Calculated properties

r2SCAN+D3(BJ) gives Cs3 Nb2 O8 Y1 in P-3m1 an electron effective mass m* of 0.93 m_0.